- Te8S [C2, monoclinic], (110) surface plane: r2SCAN γ_surf 0.09 J/m2
- CuSi2P3 [P31, trigonal], (10-10) surface plane: r2SCAN+rVV10 (remark: may be polar) γ_surf 1.19 J/m2
- GeTe [Cmc21], (010) surface: r2SCAN+D4 γ_surf 0.30 J/m2
- LiCoPd2Be14 [P3m1, trigonal], (10-10) surface plane, no spin: r2SCAN γ_surf 2.37 J/m2